First-principles data

crystal	symmetry	case	functional	result
Cd5SSe3Te	No. 160	at 8 GPa	TPSS	calculated min. direct gap 0.300 eV
Ti2TaIn	No. 123	-	PBEsol	average DOS within approximately ±0.2 eV of the Fermi level 0.980 states/eV per atom; mean carrier speed at the Fermi energy 3.276 10⁵ m/s; shear modulus (VRH average) 58.38 GPa; Young's modulus E in the Hill approximation 151.9 GPa; elastic stiffness coefficient c11 177.8 GPa; elastic stiffness coefficient c12 121.4 GPa
VMnSi2	No. 216	-	LDA	net magnetization 0.18 μ_B/atom
Li2ThBr2I4	No. 12	-	HSE06	calculated energy band gap 4.02 eV